First-principles data

At the r2SCAN+rVV10 shifted to the HSE06 gap level, AgTlSeCl6 (#149) shows a direct optical absorption onset E_onset at 1 μm⁻¹ of 2.87 eV, a calculated absorption onset relative to the band gap of 0.21 eV, a direct optical absorption onset E_onset at 10 μm⁻¹ of 3.06 eV, an α at 589 nm (direct transitions only) of 0.00 per μm and a photovoltaic efficiency limit of a 0.5 μm film from direct optical transitions of 5.6 %.
At the r2SCAN+rVV10 shifted to the HSE06 gap level, C7H6N2S2 (P21/c) shows a static refractive index n(0) of 2.00, an ε_∞ of 3.99, a refractive index n (λ = 589 nm) of 2.10, a static electronic birefringence of 0.235, a refractive-index anisotropy at 589 nm of 0.296 and a V_d of 12.
At the r²SCAN level, CsSF5 (#11) shows a single-crystal elastic constant C11 of 13.2 GPa, a single-crystal elastic constant C12 of 11.3 GPa, a single-crystal elastic constant C13 of 9.2 GPa, a single-crystal elastic constant C22 of 19.5 GPa, a single-crystal elastic constant C23 of 8.4 GPa and a single-crystal elastic constant C33 of 24.4 GPa.
According to r²SCAN, AlZr2N MAX phase has a volume of 16.4 Å³/atom.
According to r2SCAN+U shifted to the HSE06 gap, WScSr2O6 (#2) has a calculated absorption onset relative to the band gap of 1.50 eV, a direct optical absorption onset E_onset at 10 μm⁻¹ of 2.68 eV, an α at 589 nm (direct transitions only) of 0.35 per μm and a photovoltaic efficiency limit of a 0.5 μm film from direct optical transitions of 9.1 %.
At the r2SCAN+rVV10 level, Yb2DyPrS6 (#11) (remark: 4f moments left out) shows a logarithmic derivative of the magnetic moment with respect to volume of -0.20 and a bulk modulus of elasticity of 76.7 GPa.
At the r²SCAN level, Zn2MgBa3 (#123) shows a hyperbolic window width of 0.00 eV and an average interband dielectric loss factor ε″ over the 800–2500 nm band of 23.
According to r2SCAN+SOC, PdCo2Zr (#123) has a MAE/V of 1.56 MJ/m³, a magnetocrystalline anisotropy energy of 0.28 meV per magnetic atom, a magnetocrystalline anisotropy field μ₀H_A of 11 T, a magnetic hardness parameter √(K/(μ₀M_s²)) of 3.81, a BH_max limit of 27 kJ/m³ and a spin contribution to the magnetization of 0.37 T.
At the r²SCAN level, GaIn3 (#225) shows a CIE 1976 lightness of 97, an a* value of 0.00, a CIE 1976 b* coordinate of 0.00 and a metric chroma C*_ab of 0.00.
At the r2SCAN+rVV10 level, tantalum(IV) telluride (#42) shows a Ta 5d partial density of states at the Fermi level per eV per Ta atom of 0.25, a Te 5s partial density of states at the Fermi level per eV per Te atom of 0.005 and a Te 5p partial density of states at the Fermi level per eV per Te atom of 0.048.
At the r²SCAN level, CaLaAgIn (F-43m) shows a plasma frequency ω_p of 3.99 eV, a root-mean-square Fermi velocity of 4.89 ×10⁵ m/s and a ρ_0 × λ of 16.4 ×10⁻¹⁶ Ω m².
At the r2SCAN+rVV10 level, C14H12CdN8S2 (#2) shows a single-crystal elastic constant C24 of 5.9 GPa, a single-crystal elastic constant C25 of 0.9 GPa, a single-crystal elastic constant C26 of -3.8 GPa, a single-crystal elastic constant C34 of 3.2 GPa, a single-crystal elastic constant C35 of 4.8 GPa and a single-crystal elastic constant C36 of 1.0 GPa.
At the r2SCAN+rVV10 level, Y6Sb2Te3Se (#12) shows a real part of the relative permittivity at 633 nm of 3.1 and an imaginary part of the dielectric function at 633 nm of 4.3.
At the r²SCAN level, Au3Pt (#139) shows a reflectance at 450 nm of 55 %, a reflectance at 550 nm of 58 %, a reflectance at 633 nm of 60 % and a reflectance at 650 nm of 60 %.
At the r2SCAN+rVV10 level, CdGdKTe3 (#63) shows a number of electrons in occupied 3p states per K atom of 6.0, a centre of gravity of the occupied K 3p states with respect to the top of the valence band of -13.96 eV, a number of electrons in occupied 5d states per Gd atom of 1.9, a number of electrons in occupied 4f states per Gd atom of 7.1, a centre of gravity of the occupied Gd 4f states with respect to the top of the valence band of -5.22 eV and a number of electrons in occupied 4d states per Cd atom of 10.
According to r²SCAN, MoTaTi4 (#12) has a Ti 3d partial density of states at the Fermi level per eV per Ti atom of 1.15, a Ta 5d partial density of states at the Fermi level per eV per Ta atom of 1.00 and a Mo 4d partial density of states at the Fermi level per eV per Mo atom of 0.51.
According to r²SCAN, Nb2TiB2 (#127) has a mean atoms-in-molecules (AIM) basin volume for Ti of 10.1 Å3, a mean atoms-in-molecules (AIM) basin volume for Nb of 14.2 Å3 and a mean atoms-in-molecules (AIM) basin volume for B of 11.4 Å3.
At the r²SCAN level, ScAgSe2 (#164) shows a V_zz at the Se nucleus of 1.34 ×10²¹ V/m² and a η of the EFG at Se of 0.00.
According to r²SCAN, GaAuCu2 (#119) has a number of electrons in occupied 3d states per Cu atom of 9.8, a barycentre of the filled part of the Cu 3d band referenced to the Fermi energy of -3.04 eV, a number of electrons in occupied 5d states per Au atom of 9.6, a barycentre of the filled part of the Au 5d band referenced to the Fermi energy of -5.54 eV, a number of electrons in occupied 4s states per Ga atom of 1.4 and a barycentre of the filled part of the Ga 4s band referenced to the Fermi energy of -7.12 eV.
At the r²SCAN level, CsRbMgPb (P21/m) shows a V_zz at the Cs nucleus of -4.75 ×10²¹ V/m², a η of the EFG at Cs of 0.09, a magnitude of the Cs quadrupole coupling constant of 0.394 MHz, a highest Cs NQR frequency of 0.084 MHz, a V_zz at the Rb nucleus of -2.13 ×10²¹ V/m² and a η of the EFG at Rb of 0.67.
At the r2SCAN+SOC level, Fr2MnF5 (P4/mmm) shows a MAE/V of 0.57 MJ/m³ and a magnetocrystalline anisotropy energy of 0.65 meV per magnetic atom.
According to r2SCAN+rVV10, BiSc2La2Sb (#107) has a local magnetic moment on Sc of 0.66 μ_B, a local magnetic moment on Bi of -0.05 μ_B and a local magnetic moment on Sb of -0.05 μ_B.
At the r²SCAN level, ThCd2 (P6/mmm) shows a real part of the relative permittivity at 633 nm of -15 and an imaginary part of the dielectric function at 633 nm of 31.
According to r2SCAN+rVV10, K2NaZn2H5C4O14 (#14) has a ΔE(VB1–VB2) of 0.00 eV.